{"compound": "amorphous multicomponent oxide with In, Ga and Zn cations in a mole ratio of 2:1:2", "system": "O atom (neighbours Zn at 1.88 Å (which has 3 O), Zn at 1.94 Å (4 O), In at 2.03 Å (6 O); 3.02 Å from the defect) at an O vacancy (charge 0; the missing O was bonded to 1 In and 3 Zn; nearest metals Zn at 1.5 Å, Zn at 1.6 Å, In at 2.0 Å, Zn at 3.1 Å and Ga at 3.6 Å), 1 eV broadening, energy scale calibrated to ZnO's measured peak", "method": "r²SCAN with half a core hole", "remark": "such values missed their lab check; a learned potential made the glass", "onset of the O K-edge absorption (where the cross-section reaches 0.25 Mb) [eV]": 531.41, "centroid of the O K-edge absorption (over 528 to 548 eV) [eV]": 538.70, "peak energy of the O K-edge absorption (1st of 5 peaks) [eV]": 533.7, "peak energy of the O K-edge absorption (2nd of 5 peaks) [eV]": 537.8, "peak energy of the O K-edge absorption (3rd of 5 peaks) [eV]": 539.3, "peak energy of the O K-edge absorption (4th of 5 peaks) [eV]": 541.1}